First-principles data

SnHf2S5Te [P1] by r²SCAN+SOC (remark: doubtful: it includes the strain energy of another functional's geometry) -> formation enthalpy -1.21 eV/atom
TiZrC2 [P-3m1] by AM05 -> theoretical band-gap energy 0.00 eV
AlRhMo [I4mm] by PBEsol -> Drude plasma frequency for light polarized along c 2.655 eV, ρ0λ averaged over transport directions 15.30 10⁻¹⁶ Ω m², product of resistivity and electron mean free path in the ab plane 12.43 10⁻¹⁶ Ω m², ρ × λ parallel to the c axis 28.44 10⁻¹⁶ Ω m², polycrystalline Poisson's ratio ν (Hill average) 0.276, polycrystalline longitudinal elastic wave velocity vl 6.587 km s⁻¹
B1 indium nitride, under biaxial strain of -0.8% in the (110) plane by HSE06 -> theoretical band-gap energy 1.12 eV; vs measured: unstrained InN (wurtzite, P63mc): band gap = 0.69 eV (298 K)
NbS2 (niobium disulfide) [R-3m] by BEEF-vdW -> density of states within about 0.2 eV of the Fermi energy 0.646 states/eV per atom, average band velocity magnitude at EF 4.053 10⁵ m/s
WLuF6 [Fm-3m] by vdW-DF-cx (remark: without LO-TO splitting) -> highest optical phonon frequency at Γ 625 cm⁻¹
CdPb2S3 [Immm], +0.8% biaxial strain in the (001) plane by WC -> elastic strain energy 1.148 meV atom⁻¹, half-trace of the in-plane stress tensor (compression negative) 0.936 GPa
Sr2TlInBrCl5 [P1] by DSH -> theoretical band-gap energy 5.81 eV
Al4InAs4Sb [R3m], fixed InAl4P4Sb cell by PET-OMat-S (machine-learned potential) (remark: without LO-TO splitting) -> highest optical phonon frequency at Γ 400 cm⁻¹
YSc3O6 [R-3] by r²SCAN+D3(BJ) -> ε∞ (isotropic average) 4.183, mean long-wavelength refractive index 2.045, Δn (ne − no) 0.018
Ga2AgPd2Sc [P-3m1] by r2SCAN -> density of states within about 0.2 eV of the Fermi energy 0.404 states/eV per atom
SnSi3S8 [P-4] by WC (remark: doubtful: it includes the strain energy of another functional's geometry) -> E_mix (ref. SiS2 and SnS2, both I-42d) -3.599 meV atom⁻¹
AuKCs2F6 [Fm-3m], fixed Cs2KCuF6 cell by SCAN (remark: doubtful: a missing or small moment may come from starting with too little spin, or none) -> density of states within about 0.2 eV of the Fermi energy 1.006 states/eV per atom
MgLiNaCl4 [P2/m] by PBEsol -> ε∞ (isotropic average) 2.719, mean long-wavelength refractive index 1.649
Mn3Si [Fm-3m], -3.6% uniaxial strain along [001], other dimensions held by WC -> density of states within about 0.2 eV of the Fermi energy 1.116 states/eV per atom, average band velocity magnitude at EF 1.760 10⁵ m/s, electron spin polarization in an energy window around EF 54.89 %, largest local spin magnetic moment μ_spin 1.882 Bohr magnetons; vs measured: unstrained Mn3Si (D0_3, Fm-3m): ordered moment = 0.19 μB (for Mn, 4.2 K, B/D sites)
HgCdTe2 [P-4m2], superlattice with a 2 + 2 repeat by Stillinger-Weber (force field) -> volume per atom 33.8 Å3/atom